| crystal | symmetry | theory | formation energy [eV/atom] |
|---|---|---|---|
| orthorhombic CsLuHf₂O₆ | Immm | r2SCAN+rVV10 | -3.52 |